Computed values

DFT (PBEsol) gives Sr<sub>2</sub>CuO<sub>2</sub>ClI (#107) a DOS within ~0.2 eV of E<sub>F</sub> of 0.131 states/eV per atom. PBEsol+SOC gives Mn6FeAlO2 (Fm-3m) a magnetic moment of 2.09 μ_B/atom.